- CoSi4 (I4/mmm): r²SCAN shear modulus of elasticity 100 GPa, Young's modulus E 247 GPa, Poisson ratio 0.23, density 4.08 g/cm3, bulk modulus (K) 153 GPa, universal anisotropy 0.25